First-principles data

Task: estimate the r²SCAN+rVV10 result for SF6 adsorbed on the (0001) face of β-Si3N4 carrying 6.0 × 10¹⁴ cm⁻² OH and 6.0 × 10¹⁴ cm⁻² NH (not dissociated, surface concentration 0.67E14 cm-2) (remark: the surface is metastable, as it has a lower form).
Answer: shortest non-bonded adsorbate F to surface H distance 2.45 angstrom and maximum change in S–F bond length upon adsorption 0.019 angstrom